[ωB97X-D3(BJ)] gaseous IrCl2(OH)⁻, doublet, anion of: dichloro(hydroxo)iridium: minimum center–ligand bond length r(Ir–Cl) = 2.260 angstrom, longest center-to-ligand Ir–Cl distance = 2.306 angstrom, distance between the iridium and oxygen atoms = 1.923 angstrom, Cl-Ir-Cl bond angle = 106 deg, Cl-Ir-O bond angle (min.) = 87 deg, largest angle subtended at Ir by Cl and O = 166 deg